- monoclinic ZrS3(001) with a β-Ta2N(10-10) overlayer: r2SCAN+rVV10 (remark: this method failed a lab check: work of separation) work of separation 2.00 J/m²